DFT results

r2SCAN run on YCo2/4H-SiC(0001) metal-semiconductor junction finished: specific interface energy γi = 0.73 J/m^2
r2SCAN run on TaN/BAs(110) metal-semiconductor junction finished: specific interface energy γi = 1.02 J/m^2
r2SCAN run on Ho/GaN(10-10) metal-semiconductor junction finished: specific interface energy γi = -1.77 J/m^2
r2SCAN run on Mg2Er/AlGaN2(0001) metal-semiconductor junction finished: specific interface energy γi = -0.60 J/m^2
r2SCAN run on VGe2 on F-terminated diamond(001) finished: specific interface energy γi = -2.81 J/m^2
r2SCAN run on Lu3Si5/ZnO(10-10) metal-semiconductor junction finished: specific interface energy γi = -3.70 J/m^2
r2SCAN run on Cu on InAlP2(001) finished: specific interface energy γi = 1.07 J/m^2
r2SCAN run on Ni/6H-SiC(0001) metal-semiconductor junction finished: specific interface energy γi = 0.94 J/m^2
r2SCAN run on Eu/GaN(000-1) metal-semiconductor junction finished: specific interface energy γi = -0.41 J/m^2
r2SCAN run on YSn3/InAs(110) metal-semiconductor junction finished: specific interface energy γi = -0.05 J/m^2
r2SCAN run on Yb3Ge5/H-terminated diamond(100) metal-semiconductor junction finished: specific interface energy γi = 1.06 J/m^2
r2SCAN run on Yb/CdS(10-10) metal-semiconductor junction finished: specific interface energy γi = -4.25 J/m^2
r2SCAN run on Nb/AlGaAs2(001) metal-semiconductor junction finished: specific interface energy γi = 0.37 J/m^2
r2SCAN run on YIn3/Si(110) metal-semiconductor junction finished: specific interface energy γi = 0.73 J/m^2
r2SCAN run on YPd3/In2AsP(001) metal-semiconductor junction finished: specific interface energy γi = 0.16 J/m^2
r2SCAN run on ErBi/AlGaN2(0001) metal-semiconductor junction finished: specific interface energy γi = 0.55 J/m^2
r2SCAN run on Mg2La on Si(111) finished: specific interface energy γi = -0.24 J/m^2
r2SCAN run on VN/AlGaN2(10-10) metal-semiconductor junction finished: specific interface energy γi = 1.99 J/m^2
r2SCAN run on Er3Si5/Cd2SeTe(001) metal-semiconductor junction finished: specific interface energy γi = -0.17 J/m^2